1. NiCoW₂ in Pmm2, #25, lattice parameters set to W₂RuNi values: LDA density of states within about 0.2 eV of the Fermi energy 0.782 states/eV per atom, ⟨vF⟩ 3.536 10⁵ m/s
2. Au₃ScY₂O₆ in C2/m, #12: r2SCAN crystallographic density Dx 8.096 g/cm3, mean nearest-neighbour distance 2.076 angstrom, a-axis lattice constant 5.970 angstrom, lattice parameter b 10.34 angstrom, c-axis length 6.364 angstrom, conventional unit cell angle β 108.3 deg
3. HgCd₃S₂Te₂ in P3m1, #156: HSEsol average electron effective mass 0.09 m_0
4. c-Zr3N4 in I-43d, +2% biaxial strain in the (001) plane, other dimensions held: PBEsol lowest optical-branch frequency at the BZ center (negative for an imaginary mode) 121.2 cm-1
5. GaAlCu₂S₄ in I4̄, #82: r2SCAN (remark: without LO-TO splitting) top zone-centre optical mode 437 cm-1
6. AlPd₃ in P6₃/mmc, #194: SevenNet-0 (machine-learned potential) (remark: without LO-TO splitting) top zone-centre optical mode 204 cm-1
7. GeSnSSe in R3̄m, #166: PBEsol shear modulus (VRH average) 39.35 GPa, modulus of elasticity (Hill average) 97.74 GPa, C11 111.9 GPa, C12 28.21 GPa, C13 47.84 GPa, C33 96.35 GPa
8. B2 AlRu in Pm3̄m, #221, ε_biax = +0.5% in the (110) plane: r2SCAN density of states within about 0.2 eV of the Fermi energy 0.768 states/eV per atom, ⟨vF⟩ 5.761 10⁵ m/s, Drude ħω_p (rms average over x, y and z) 7.953 eV, directionally averaged resistivity–mean free path product 5.610 10⁻¹⁶ Ω m², total energy per atom referenced to zero strain 0.895 meV atom⁻¹, mean in-plane normal stress in the tension-positive convention 2.098 GPa